alpha-silicon nitride, manganese interstitial defect
functional: HSE06 hybrid DFT
remark: a lower state may be missing; less sure for a partly filled d or f shell; the host's gap may be too narrow; this method missed its lab check
transition level above valence band (-1/-4): 5.46 eV
transition level below conduction band (-1/-4): 0.68 eV

a vacancy of W beside O on Se's site in free-standing monolayer 2H-WSe2
functional: rev-vdW-DF2
remark: such values missed their lab check
transition level above valence band (-1/-2): 1.76 eV
transition level below conduction band (-1/-2): -0.16 eV
transition level relative to the vacuum level (-1/-2): -3.56 eV